Calculated properties

* CoAl11 (P-3m1, #164), neutral B interstitial defect (B(i)), 48-atom host supercell, Co-rich regime: PET-OMat-S (machine-learned potential) formation energy E_f 0.9 eV